DFT results

transition-state theory with Eckart tunneling on PBE0-D3(BJ)//ωB97X-D3(BJ) gives the gas-phase ligand exchange Rh(hfac)(CO)2 + AlH(CH3)2 → RhH(CO)2 + Al(hfac)(CH3)2 (hfac: hexafluoroacetylacetonate) (remark: not checked against measurements; overstated, as the saddle lies below the reactants) a decadic logarithm of the reaction rate constant in cm³ per molecule per second at 100 °C in the high-pressure limit of -12.2, a decadic logarithm of the reaction rate constant in cm³ per molecule per second at 200 °C in the high-pressure limit of -12.8, a decadic logarithm of the reaction rate constant in cm³ per molecule per second at 300 °C in the high-pressure limit of -13.2 and a decadic logarithm of the reaction rate constant in cm³ per molecule per second at 400 °C in the high-pressure limit of -13.5. transition-state theory with Eckart tunneling on ωB97M-V//ωB97X-D3(BJ) gives the gas-phase ligand exchange MoO2F2 + HN(CH3)2 → MoO2(N(CH3)2)F + HF (remark: this method missed its lab check on rates) a decadic logarithm of the reaction rate constant in cm³ per molecule per second at 100 °C in the high-pressure limit of -18.5, a decadic logarithm of the reaction rate constant in cm³ per molecule per second at 200 °C in the high-pressure limit of -17.7, a decadic logarithm of the reaction rate constant in cm³ per molecule per second at 300 °C in the high-pressure limit of -17.1 and a decadic logarithm of the reaction rate constant in cm³ per molecule per second at 400 °C in the high-pressure limit of -16.7. transition-state theory with Eckart tunneling on PW6B95-D3(BJ)//ωB97X-D3(BJ) gives the gas-phase silylation MnCp2 + SiH4 → Mn(SiH3)Cp + CpH (remark: not checked against measurements; a ground state's spin is unsure) a decadic logarithm of the reaction rate constant in cm³ per molecule per second at 100 °C in the high-pressure limit of -30.9, a decadic logarithm of the reaction rate constant in cm³ per molecule per second at 200 °C in the high-pressure limit of -27.0, a decadic logarithm of the reaction rate constant in cm³ per molecule per second at 300 °C in the high-pressure limit of -24.4 and a decadic logarithm of the reaction rate constant in cm³ per molecule per second at 400 °C in the high-pressure limit of -22.5. transition-state theory with Eckart tunneling on PW6B95-D3(BJ)//ωB97X-D3(BJ) gives the gas-phase reaction Ru(cymene)(tmm) + CH3 → Ru(cyclo[C(CH(CH2)(CH3))CHCHC(CH3)CHCH])(tmm) + CH4 (cymene: p-cymene, tmm: trimethylenemethane) (remark: not checked against measurements) a decadic logarithm of the reaction rate constant in cm³ per molecule per second at 100 °C in the high-pressure limit of -18.7, a decadic logarithm of the reaction rate constant in cm³ per molecule per second at 200 °C in the high-pressure limit of -17.7, a decadic logarithm of the reaction rate constant in cm³ per molecule per second at 300 °C in the high-pressure limit of -17.0 and a decadic logarithm of the reaction rate constant in cm³ per molecule per second at 400 °C in the high-pressure limit of -16.5. transition-state theory with Eckart tunneling on r2SCAN-D4//ωB97X-D3(BJ) gives the gas-phase protolysis Rh(CH2CHCH2)(CO)2 + CH3SH → Rh(CH3S)(CO)2 + CH3CHCH2 (remark: the same calculation in ωB97M-V missed its lab check on rates) a decadic logarithm of the reaction rate constant in cm³ per molecule per second at 100 °C in the high-pressure limit of -16.6, a decadic logarithm of the reaction rate constant in cm³ per molecule per second at 200 °C in the high-pressure limit of -16.2, a decadic logarithm of the reaction rate constant in cm³ per molecule per second at 300 °C in the high-pressure limit of -15.9 and a decadic logarithm of the reaction rate constant in cm³ per molecule per second at 400 °C in the high-pressure limit of -15.7. transition-state theory with Eckart tunneling on r2SCAN-D4//ωB97X-D3(BJ) predicts that the gas-phase protolysis TiCpCl3 + HI → TiCl3I + CpH (remark: the same calculation in ωB97M-V missed its lab check on rates) has a decadic logarithm of the reaction rate constant in cm³ per molecule per second at 100 °C in the high-pressure limit of -33.5, a decadic logarithm of the reaction rate constant in cm³ per molecule per second at 200 °C in the high-pressure limit of -29.5, a decadic logarithm of the reaction rate constant in cm³ per molecule per second at 300 °C in the high-pressure limit of -26.9 and a decadic logarithm of the reaction rate constant in cm³ per molecule per second at 400 °C in the high-pressure limit of -25.1. transition-state theory with Eckart tunneling on r2SCAN-D4//ωB97X-D3(BJ) gives the gas-phase conversion of W(OH)3Br2 to W(OH)4Br via protonolysis by H2O with release of HBr (remark: the same calculation in ωB97M-V missed its lab check on rates; strong spin-orbit coupling is left out) a decadic logarithm of the reaction rate constant in cm³ per molecule per second at 100 °C in the high-pressure limit of -12.1, a decadic logarithm of the reaction rate constant in cm³ per molecule per second at 200 °C in the high-pressure limit of -12.3, a decadic logarithm of the reaction rate constant in cm³ per molecule per second at 300 °C in the high-pressure limit of -12.6 and a decadic logarithm of the reaction rate constant in cm³ per molecule per second at 400 °C in the high-pressure limit of -12.8. transition-state theory with Eckart tunneling on ωB97M-V//ωB97X-D3(BJ) predicts that the gas-phase abstraction Pt(CH3)2(cod) + Br → Pt(CH2)(CH3)(cod) + HBr (cod: 1,5-cyclooctadiene) (remark: not checked against measurements) has a decadic logarithm of the reaction rate constant in cm³ per molecule per second at 100 °C in the high-pressure limit of -14.8, a decadic logarithm of the reaction rate constant in cm³ per molecule per second at 200 °C in the high-pressure limit of -14.0, a decadic logarithm of the reaction rate constant in cm³ per molecule per second at 300 °C in the high-pressure limit of -13.6 and a decadic logarithm of the reaction rate constant in cm³ per molecule per second at 400 °C in the high-pressure limit of -13.3.